Computed values

Compound & System & Method & Force pulling the Cl back (at 10.18 fs) [eV/Å] & Force pulling the Cl back (at 22.52 fs) [eV/Å] & Force pulling the Cl back (at 35.72 fs) [eV/Å] & Force pulling the Cl back (at 55.52 fs) [eV/Å] & Force pulling the Cl back (at 77.52 fs) [eV/Å] \\
\hline
H-terminated Si(100)-(2×1) (initially one H per dimer atom) with 1.7 H atoms per nm² replaced by Cl & recoil ejection of Cl from the surface, 1.18 nm² slab at 0 K, outermost Cl with 1 bond to substrate Si, launched at 5.013 eV along the outward normal, single run & r2SCAN molecular dynamics & 2.57 & 2.29 & 1.85 & 1.05 & 0.45 \\